Br1 Cl3 Fr3 K1 (space group Amm2) / HSE06 hybrid DFT / elastic Debye temperature: 112.9 K
Ge3 O8 Zr1 (space group P2) / HISS / elastic Debye temperature: 614.3 K
Hf3 O1 Zn1 (space group Cmcm) / r2SCAN meta-GGA / elastic Debye temperature: 350.0 K
Ca3 Cu7 Mg2 (space group R-3m) / DFT (PBEsol) / elastic Debye temperature: 284.5 K